Calculated properties

Q: What does PBEsol give for Br1 Cl1 Cs1 Li1 (space group P4/nmm, #129)?
A: The CBM effective mass is 0.38 mₑ.

Task: estimate the LDA result for O6 Pb2 S1 Se1 (space group Pm, #6).
Answer: CBM effective mass 0.57 mₑ

Q: What does PBE+D3 give for Al2 Ga1 In1 O8 Si1 (space group Cm, #8)?
A: The CBM effective mass is 0.36 mₑ.

Q: What does LDA give for a 2D form of 3R-MoSe2 (space group R3m, #160) (N = 4 layers)?
A: The CBM effective mass is 0.65 mₑ.

Q: What does PBE+D3(BJ) give for Al4 Ga2 S3 Se9 Tl6 (space group Cm, #8)?
A: The CBM effective mass is 0.09 mₑ.

Q: What does vdW-DF-cx give for Br1 Cl1 In2 (space group Amm2, #38)?
A: The CBM effective mass is 0.24 mₑ.

Q: What does PBEsol give for As1 Bi1 Cl8 Tl2 (space group Immm, #71)?
A: The CBM effective mass is 0.44 mₑ.

Task: estimate the r2SCAN+D3(BJ) result for a 2D form of β-GaS (space group P63/mmc, #194) (N = 3 layers).
Answer: CBM effective mass 0.52 mₑ

Task: estimate the PW91 result for ScInN2 (scandium indium nitride) (space group P3m1, #156).
Answer: CBM effective mass 0.20 mₑ

Task: estimate the vdW-DF-cx result for a 2D form of MoO3-II (space group P21/m, #11) (1 ML).
Answer: CBM effective mass 0.57 mₑ

Task: estimate the r²SCAN result for CdZnTe2 (cadmium zinc telluride) (space group P-4m2, #115).
Answer: CBM effective mass 0.11 mₑ

Q: What does LDA give for Ba2 Ca1 O12 Sr1 Zr4 (space group I4/mmm, #139)?
A: The CBM effective mass is 0.49 mₑ.

Q: What does PBEsol give for Tl4In3GaSe8 (thallium indium gallium selenide) (space group P-42m, #111)?
A: The CBM effective mass is 0.37 mₑ.

Task: estimate the r²SCAN result for As1 P3 Sn2 Zn2 (space group C2, #5).
Answer: CBM effective mass 0.08 mₑ

Task: estimate the r²SCAN result for Ga5BiAl2O12 (gallium bismuth aluminum oxide) (space group R3, #146).
Answer: CBM effective mass 0.48 mₑ

Q: What does PBEsol give for Al4 As1 P3 (space group P-43m, #215)?
A: The CBM effective mass is 0.29 mₑ.

Q: What does PBE give for As2 Ga2 In1 P1 (space group I-4m2, #119)?
A: The CBM effective mass is 0.03 mₑ.

Task: estimate the PBEsol result for HgMgSe2 (space group P3m1) (remark: doubtful: the gap is so narrow that the bands may be inverted).
Answer: CBM effective mass 0.04 mₑ

Q: What does revPBE give for C1 Ge1 O16 Si6 (space group P-4, #81)?
A: The CBM effective mass is 3.14 mₑ.

Task: estimate the LDA result for I2 La1 O2 Y1 (space group Imma, #74) (remark: doubtful).
Answer: CBM effective mass 0.67 mₑ

Q: What does r2SCAN+rVV10 give for a 2D form of Cl1 I1 Ni1 O8 (space group R3, #146) (N = 2 layers)?
A: The CBM effective mass is 0.66 mₑ.

Task: estimate the PBE result for Hf2SiGe3N8 (space group Cm).
Answer: CBM effective mass 0.18 mₑ

Task: estimate the PBE result for Hf4As2O4BrCl (space group P1).
Answer: CBM effective mass 0.99 mₑ

Q: What does LDA give for CsPbI2Br perovskite (space group P4/mmm, #123)?
A: The CBM effective mass is 0.17 mₑ.

Task: estimate the r2SCAN+D3(BJ) result for a 2D form of Pt1 S2 Se2 Sn1 (space group P2/m, #10) (1 ML).
Answer: CBM effective mass 0.45 mₑ

Task: estimate the PBE result for Ag4 O1 S1 (space group P-43m, #215).
Answer: CBM effective mass 0.37 mₑ

Q: What does RPBE give for Ge1 Hf2 O16 Si1 Ti4 (space group I222, #23) (remark: doubtful)?
A: The CBM effective mass is 0.95 mₑ.

Q: What does GLLB-SC give for a sheet of HfS3 (space group P21/m) (2 layers)?
A: The CBM effective mass is 0.44 mₑ.

Task: estimate the PBE+D3 result for LiInS2 (lithium indium sulfide) (space group R3m, #160).
Answer: CBM effective mass 0.38 mₑ

Q: What does LDA give for BaSrF4 (barium strontium fluoride) (space group R-3m, #166)?
A: The CBM effective mass is 0.47 mₑ.

Task: estimate the rev-vdW-DF2 result for Janus SnSSe (space group P3m1, #156).
Answer: CBM effective mass 0.32 mₑ

Task: estimate the rVV10 result for Pt1 S3 Se3 Sn2 (space group Cm, #8) (remark: doubtful).
Answer: CBM effective mass 0.58 mₑ